{"formula": "Ti6IrSnO", "sg": "Pmn21", "case": "(102) surface", "xc": "PBEsol", "γ_surf [J/m^2]": 2.06}
{"formula": "Ba3MoO6", "sg": "P4/m", "case": "NSP calculation", "xc": "r²SCANh", "theoretical smallest direct gap [eV]": 3.31, "D_calc [g/cm³]": 6.05}
{"formula": "YCdTiO4F", "sg": "Pnma", "xc": "HSE06", "theoretical E_gap [eV]": 3.94}
{"formula": "ZnAl3", "sg": "Pm-3m", "xc": "r2SCAN", "formation energy per atom [eV/atom]": 0.04}
{"formula": "CsAlGeO4", "sg": "Pma2", "xc": "HSE06", "theoretical E_gap [eV]": 4.66}
{"formula": "LiFeO2", "sg": "Pna21", "lab value": "LiFeO2 (cubic, Fm-3m): density 4.368 g/cm³ (single crystal)", "xc": "r²SCAN+U", "D_calc [g/cm³]": 3.57, "energy above the convex hull of competing phases [meV/atom]": 12}
{"formula": "(0001) MgAl2S4 surface", "sg": "R-3m", "xc": "r²SCAN+rVV10", "γ_surf [J/m^2]": 0.12}
{"formula": "Na3VSe4", "sg": "I-42m", "xc": "r²SCAN+rVV10", "magnetic moment [Bohr magnetons per atom]": 0.00}
{"formula": "YHfF7", "sg": "P21", "xc": "DD-r²SCANH with spin-orbit coupling", "lowest direct band-to-band transition energy minus band gap in DD-r2SCANH [eV]": 0.02}
{"formula": "Ta2HgC", "sg": "P63/mmc", "xc": "r²SCAN+rVV10", "shear modulus [GPa]": 104, "Young's modulus of elasticity [GPa]": 266}
{"formula": "CsCl-type CuBe", "xc": "r²SCAN with the RPA's correction", "average E_f of a set of vacancies after RPA correction [eV]": 0.98}
{"formula": "(011) CaRh3Si2 surface", "sg": "Imma", "xc": "r2SCAN", "γ_surf [J/m^2]": 1.83}
{"formula": "chalcopyrite MgSiN2", "xc": "r2SCAN", "volume [Å^3/atom]": 10.5}
{"formula": "Ti3SnO", "sg": "Pm-3m", "xc": "r²SCAN+rVV10", "shear modulus [GPa]": 77, "Young's modulus of elasticity [GPa]": 196}
{"formula": "(010) Cu2SbAsTe2 surface", "sg": "Pmn21", "case": "slab: large", "xc": "r2SCAN", "hydrogen adsorption energy calculated with the r²SCAN functional [eV]": 0.74}
{"formula": "Ti21W2O48", "sg": "P2/m", "xc": "r²SCAN+U", "magnetic moment [Bohr magnetons per atom]": 0.00}
{"formula": "Mn5AlB6", "sg": "Pmmm", "xc": "r2SCAN", "shear modulus [GPa]": 157, "Young's modulus of elasticity [GPa]": 365}
{"formula": "CsCuSnS3", "sg": "C2/c", "xc": "r²SCAN+rVV10", "formation energy per atom [eV/atom]": -0.81}
{"formula": "(0001) CsLi2NdAs2 surface", "sg": "P-3m1", "xc": "band alignment in G0W0 (on r²SCAN's bands)", "remark": "4f levels left out", "IP (G0W0) [eV]": 1.86, "E_vac − E_CBM (G0W0, most stable face) [eV]": 0.20}
{"formula": "Co3Ni8IrSb12", "sg": "P-31m", "xc": "r2SCAN", "formation energy per atom [eV/atom]": -0.19}
{"formula": "Sr4Ca2CuNi4O15", "sg": "C2", "xc": "r2SCAN", "D_calc [g/cm³]": 5.13, "energy above the convex hull of competing phases [meV/atom]": 33, "atomization energy per atom [eV/atom]": 4.97}
{"formula": "(111) Cs3MgCl5 surface", "sg": "I4/mcm", "xc": "r²SCAN+rVV10", "remark": "perhaps lowered by a distortion", "γ_surf [J/m^2]": 0.30}
{"formula": "(001) Cs2Hf4Ta2N9 surface", "sg": "C2/m", "xc": "r²SCAN+rVV10", "γ_surf [J/m^2]": 0.13}
{"formula": "MgGaIO6", "sg": "P42nm", "xc": "r²SCAN+rVV10", "volume [Å^3/atom]": 10.4}
{"formula": "Pb8Cd(BO3)6", "sg": "R-3", "xc": "HSE06", "theoretical smallest direct gap [eV]": 4.15}
{"formula": "Ra2CdO3", "sg": "Cmc21", "case": "gap: HSE06", "xc": "the Bethe-Salpeter equation (on r²SCAN's bands)", "BSE binding energy of the lowest singlet exciton [eV]": 0.264, "energy offset ΔE of the lowest optically bright exciton from the lowest singlet state [meV]": 259, "E(first non-dark singlet) − E(S1) [meV]": 0.000, "exciton singlet–triplet splitting [meV]": 78.8}
{"formula": "AgCd3InTeSe4", "sg": "Cm", "xc": "r²SCAN+rVV10", "magnetic moment [Bohr magnetons per atom]": 0.00}
{"formula": "(010) ordered CdI1.5Br0.5 surface", "sg": "Cmc21", "xc": "r2SCAN", "γ_surf [J/m^2]": 0.02}
{"formula": "(010) OsIrSiP7 surface", "sg": "P21", "xc": "r2SCAN", "remark": "may be polar", "γ_surf [J/m^2]": 1.58}
{"formula": "Mg8Ni5O16", "sg": "Pmmm", "xc": "HSE06", "magnetic moment [Bohr magnetons per atom]": 0.00}
{"formula": "ZnGe2I6", "sg": "P-3m1", "case": "start: r²SCAN", "xc": "GW (G0W0 from r²SCAN)", "theoretical E_gap [eV]": 2.67}
{"formula": "(0001) BiTe surface", "sg": "P-3m1", "xc": "r2SCAN", "γ_surf [J/m^2]": 0.04}